First-principles data

## cubic BAs in #216, lithium incorporated on the boron sublattice (Li_B), in the growth that favours it most, with chemical potentials relative to the elements of -1.27 eV for Li and -0.24 eV for B
r2SCAN with HSE06 band edges results
remark: the defect may not keep this charge in a larger cell; not checked against measurements
formation energy with Fermi level at valence band top (charge +2): 3.87 eV

## anatase TiO2, cobalt incorporated on the titanium sublattice (Co_Ti), net spin 1 μB at charge 0 and 2 μB at charge -1, in a metastable form at charge -1
r²SCAN results
remark: the same atoms are lower as another defect; a lower electronic state was found; the host also self-traps holes; such energies were too low in their lab check
vertical emission energy if radiative (hole capture at charge -1): 0.57 eV
vertical photoionization energy (hole release from charge 0): 2.17 eV